Calculated properties

Within MACE-MPA-0 (machine-learned potential), Ge_Al in AlSb in P3m1 (1 out of 18) is found to have a substitutional energy of 0.82 eV.
Within LDA, Ti3Cr2N5 in C2/m is found to have a mean density of states in a window of roughly ±0.4 eV centred on EF of 0.447 states/eV per atom, a degree of spin polarisation around EF of -4.64 % and a largest single-site spin moment (m_max) of 2.099 μB.
Within vdW-DF, OsRuB4(110) surface in Pmm2 (12.2 Å thick layer) is found to have a work function of 5.33 eV.
BaSrHf2O6 in Amm2 was studied in PBEsol0, where its calculated band-gap energy equals 5.81 eV.